DFT results

[r2SCAN+rVV10] Ba2SnO4(001) grown on BiOF(001): ideal work of separation (W_sep) = 0.478 J/m^2, minimum interfacial distance = 2.72 angstrom, interfacial dipole energy = -0.446 eV
[r2SCAN+rVV10] LuIr2(110) grown on YAlO3(001) (remark: this method failed a lab check: work of separation): ideal work of separation (W_sep) = 3.30 J/m^2
[r2SCAN+rVV10] Ti5Si3(10-10) grown on ScNbO4(110) (remark: this method failed a lab check: work of separation): ideal work of separation (W_sep) = 3.05 J/m^2
[r2SCAN+rVV10] CdF2(111) grown on Xe(111): ideal work of separation (W_sep) = 0.181 J/m^2, minimum interfacial distance = 3.29 angstrom, interfacial dipole energy = 0.221 eV